Computed values

Q: What does r²SCAN give for Al-site Fe in Y3AlO (No. 166) (site fraction 1/7)?
A: The near-Fermi-level density of states (DOS, window half-width ≈ 0.4 eV) is 0.537 states/eV per atom, the spin polarisation near the Fermi level is -6.21 % and the max. atomic spin moment ms is 3.097 μ_B.

Task: estimate the r²SCAN result for YNbSn (P4/nmm).
Answer: unit-cell edge length a 4.221 Å and c-axis length 8.090 Å

Q: What does PET-MAD-S 1.6 (machine-learned potential) give for a neutral Au interstitial in Sr2Pd3AuGa4 (P-4m2) (30-atom cell, from the pure elements)?
A: The E_f is 0.92 eV.

Q: What does Stillinger-Weber (force field) give for Cd5SSe2Te2 (No. 8)?
A: The cell volume per atom is 29.5 A^3/atom.

Q: What does SG4 give for La3Al2Ga2 (No. 71)?
A: The near-Fermi-level density of states (DOS, window half-width ≈ 0.4 eV) is 0.963 states/eV per atom and the alloy formation enthalpy from the Immm parent compounds La3Ga4 and La3Al4 is 0.382 meV atom⁻¹.

Task: estimate the GGA-PBEsol result for the (100) surface of EuC2 (No. 139) (t_film = 5.7 Å).
Answer: calculated electronic band gap 0.00 eV

Task: estimate the MACE-MPA-0 (machine-learned potential) result for Cr substituting for Mn (next to 4 Fe, 4 Mn and 4 Ni) in Mn3Fe3PtNi (P4mm) (1 in 12).
Answer: ΔE_sub 0.05 eV

Task: estimate the HSEsol result for FeB-type YCu.
Answer: near-Fermi-level density of states (DOS, window half-width ≈ 0.4 eV) 0.570 states/eV per atom